Computed values

When KLiY₂O₄ (space group R3m) is calculated with r2SCAN meta-GGA, the formation energy per atom is -3.05 eV/atom. When KBa₂PdH₅ (space group I4/mcm) is calculated with r2SCAN meta-GGA, the formation energy per atom is -0.51 eV/atom. We ran r2SCAN meta-GGA on La2MgSn2 (space group P4/mbm) and found that its formation energy per atom is -0.80 eV/atom. We ran r²SCAN+rVV10 on KPtH (space group I4/mmm) and found that its formation energy per atom is -0.11 eV/atom. When AgCuO₂ (space group C2/m) is calculated with r²SCAN+rVV10, the formation energy per atom is -0.52 eV/atom. When monoclinic InNbO₄ is calculated with r²SCAN+rVV10, the formation energy per atom is -2.56 eV/atom. We ran r2SCAN meta-GGA on Li₇AlTa₂O₁₀ (space group P1̄) and found that its formation energy per atom is -2.75 eV/atom. When SnI₂ (space group P3̄m1) is calculated with HSE06+D3, the formation energy per atom is -0.52 eV/atom. When SnI2 (C2/m) is measured, the formation enthalpy is -34 kcal/mol. We ran r²SCAN+D4 on AlSe (space group R3m) and found that its formation energy per atom is -0.82 eV/atom. We ran r2SCAN meta-GGA on ScNi₃ (space group P6₃/mmc) and found that its formation energy per atom is -0.35 eV/atom. When CaRh2B2 (space group Fddd) is calculated with r²SCAN+rVV10, the formation energy per atom is -0.68 eV/atom. We ran r2SCAN meta-GGA on beta-Ga₂O₃ (space group C2/m) and found that its formation energy per atom is -2.09 eV/atom. Experimentally, it has a formation enthalpy of -1089.1 kJ/mol (β, monoclinic).